Calculated properties

When an N atom (in C8H24N4Ta; bonded to 2 C and Ta) of the adsorbed product of the step O-H* + Ta(NMe2)5 → O-Ta(NMe2)4* + HNMe2 on bixbyite (Ia-3) In₂O₃ with a hydroxylated (111) face carrying bridging OH at an areal density of 3.4 nm⁻² (at a coverage of 0.56/nm²) is calculated with r2SCAN on r2SCAN+rVV10 geometries (remark: the product may have lower forms), the ground-state QTAIM charge of N is -1.26 e, the Bader atomic charge q(N) in the core-hole final state, hole charge counted is -1.18 e and the adsorbate's uptake of Bader electrons in response to core ionisation (overstates the charge transfer) is 0.19.
When gaseous NiH(iPr-amd) (name: (N,N'-diisopropylacetamidinato)hydridonickel) is calculated with ωB97M-V without VV10//ωB97X-D3(BJ), the permanent dipole moment is 3.46 D.
We ran r2SCAN+rVV10 on the reaction Li* + F* + Hacnac(g) → Li(acnac)* + HF(g) (acnac = 4-iminopent-2-en-2-olate) at a top Li atom (originally bonded to 5 F) on LiF(100) (1.18 nm² cell) (remark: not checked against measurements) and found that its reaction energy ΔE for taking up the ligand is 1.45 eV.
We ran r2SCAN with HSE06 band edges on the Pᵢ defect in magnesium zinc oxide (MgZnO₂) (Pmc2₁, No. 26) (chemically ordered alloy, growth conditions giving the lowest formation energy, Δμ(P) = -1.41 eV with respect to elemental P) (remark: a lower state may be missing; the host itself is unstable; the chemical potentials are unsure; not checked against measurements) and found that its formation energy in the +2 charge state with the Fermi level at the valence band maximum is 0.30 eV, its formation energy in the +1 charge state with the Fermi level at the valence band maximum is 2.71 eV, its formation energy in the 0 charge state with the Fermi level at the valence band maximum is 5.28 eV and its formation energy in the -1 charge state with the Fermi level at the valence band maximum is 9.12 eV.
We ran r2SCAN on substitutional tin on an hafnium site in a-Hf₄₁Si₁₁N₄₈ (sample mean, one value per site) (remark: a learned potential made the glass) and found that its net Bader charge of Sn is 1.10 e, its volume assigned to tin by Bader partitioning of the charge density is 17.6 Å³, its on-site magnetic moment of Sn is 0 μB and its nearest-neighbour distance from Sn is 2.16 angstrom.
We ran r2SCAN+rVV10 on titanium occupying one tungsten site in a single layer of 2H-WS₂ in vacuum with both in-plane lattice constants expanded by 2% (remark: such values missed their lab check) and found that its (+/0) level relative to the valence band maximum is -0.39 eV, its (+/0) level's depth below the conduction band minimum is 1.86 eV, its defect level ε(+1/0) with respect to the vacuum level is -6.21 eV, its (0/-) level relative to the valence band maximum is 0.64 eV, its (0/-) level's depth below the conduction band minimum is 0.83 eV and its defect level ε(0/-1) with respect to the vacuum level is -5.18 eV.
When the gas-phase protolysis Si(CH3)4 + HI → SiI(CH3)3 + CH4 is calculated with ωB97X-D3(BJ), the reaction entropy change ΔS at 298 K and a pressure of 1 bar is 5.9 J/(mol K) and the reaction zero-point energy change ΔE_ZPE is 10.3 kJ mol⁻¹.
When the Y(Hf)–Zr(Hf) center in monoclinic HfO₂ (P2₁/c, No. 14) (charge 0, spin 1/2, about C1 symmetry, nucleus: O with 1 Zr at 1.99 Å, 1 Hf at 2.10 Å and 1 Y at 2.16 Å, 2.9 Å from the atom with the most spin) is calculated with HSE06, the p contribution to the site's PAW-sphere spin magnetisation is 0.021 electrons.